DFT results

compound & space group & case & method & remark & specific surface energy [J/m2] \\
\hline
CsCrTe2(11-20) surface & R-3m & 8.3 Å film & r2SCAN+rVV10 & doubtful: it includes the strain energy of another functional's geometry & 0.45 \\
LaPtAlSi2(100) surface & I4mm & 6.5 Å film & HSE06 & doubtful: it includes the strain energy of another functional's geometry & 1.14 \\
beta-BiF3(100) surface & - & 13.0 Å film & HSE06 & - & 0.43 \\
ZrSnO4 & I-4m2 & (100) surface, 4.0 Å film & r2SCAN+D3(BJ)-ATM & - & 1.10 \\
CoAg3Zn4(110) surface & P4/mmm & 4.0 Å film & PBEsol & - & 1.26 \\
Ru2IrO6(0001) surface & P-3m1 & 8.2 Å film & LDA & doubtful: it includes the strain energy of another functional's geometry & 1.66 \\
Mg2NiSi(11-20) surface & P6_3/mmc & 10.2 Å film & HSE06 & doubtful: it includes the strain energy of another functional's geometry & 1.14 \\
HgIn2PbCl4(010) surface & C2/m & 8.7 Å film & PET-OMat-S (machine-learned potential) & - & 0.12 \\
Ruddlesden-Popper Ba2ZrO4 & I4/mmm & (100) surface, 6.3 Å film & r2SCAN+D3(BJ)-ATM & - & 1.16 \\
Ti2TaMo2(0001) surface & R-3m & 13.9 Å film & r2SCAN+SOC & - & 2.48 \\
Ba2Cd(110) surface & I4/mmm & 11.9 Å film & PBEsol+SOC & - & 0.42 \\
ScVAu4(110) surface & P4/mmm & 9.7 Å film & HSE06 & doubtful: it includes the strain energy of another functional's geometry & 1.06 \\